First-principles data

## aqueous cleavage of the Si-O bond of Si((CH2)3NH2)(OH)2-OSiH3 (a cluster model of a low-k film or a silane's monolayer) by HF, with 3 extra explicit water molecules and 1 M etchant, via an associative route
r²SCAN-D4/SMD//B3LYP-D4 results
remark: this method missed its lab check
free energy of the pre-reaction complex with respect to the isolated reactants at 25 °C: -27.8 kJ/mol
Gibbs free energy of the first transition state (Si-F bond formation) relative to the separated reactants at 25 °C: 19.0 kJ/mol
relative Gibbs energy of the intermediate adduct (25 °C, separated reactants taken as zero): 10.8 kJ/mol
Gibbs free energy of TS2 (Si–O bond cleavage) relative to the separated reactants at 25 °C: 26.7 kJ/mol
G_rel of the product complex (25 °C, reference: infinitely separated reactants): -11.1 kJ/mol